When one N2 molecule in organosilicate glass (SiCOH) with CH3/Si = 2/3 (Si$_{27}$C$_{18}$O$_{45}$H$_{54}$ model) (at the bottleneck of one simulation cell, centered 1.9 Å from the nearest atom of the unperturbed glass, shortest guest–host contact N···H 2.29 Å) is calculated with rev-vdW-DF2 on r2SCAN+rVV10 geometries (remark: not checked against measurements; the glass is a bond-switching model), the permeation barrier (highest point on the lowest-barrier path through the glass, relative to the free gas) is 0.59 eV and the activation energy for diffusion, from the most stable site to the top of the easiest path through the glass is 0.73 eV.

We ran rev-vdW-DF2 on r2SCAN+rVV10 geometries on one H2 molecule in amorphous Si4O5N2 (at one cell's bottleneck, in a ring of 7 Si, 3 N and 4 O atoms, centred 2.16 Å from the nearest atom of the undisturbed glass, closest contact H to O 2.17 Å) (remark: not checked against measurements; a learned potential made the glass; the top is approximate, as no saddle converged) and found that its permeation barrier (highest point on the lowest-barrier path through the glass, relative to the free gas) is 0.68 eV and its activation energy for diffusion, from the most stable site to the top of the easiest path through the glass is 0.79 eV.